First-principles data

Ga2SnTe4 [I422] by r2SCAN+rVV10 => calculated Kane energy parameter of the lowest vertical band-to-band transition 2.08 eV
Ba2CuO6W [I4/mmm] by r2SCAN+U => calculated Kane energy parameter of the lowest vertical band-to-band transition 0.00 eV, calculated energy of the absorption threshold above the fundamental gap 0.15 eV, double refraction for 589 nm light 0.454, refractive index at 589 nm 2.60
CoFe2O6Tc [R3] by r2SCAN+U => calculated Kane energy parameter of the lowest vertical band-to-band transition 0.05 eV, calculated energy of the absorption threshold above the fundamental gap 0.06 eV, double refraction for 589 nm light 0.136, refractive index at 589 nm 3.13
Be2GeN4Si [I-4] by r2SCAN => calculated Kane energy parameter of the lowest vertical band-to-band transition 0.12 eV
Li2MgS2Se2Si4 [P-3m1] by r2SCAN+rVV10 => calculated Kane energy parameter of the lowest vertical band-to-band transition 0.40 eV
AlGa2LiMg6Te9 [Cm], gap: HSE06, wavelength: 589, thickness: 500 by r2SCAN+rVV10 => calculated Kane energy parameter of the lowest vertical band-to-band transition 0.53 eV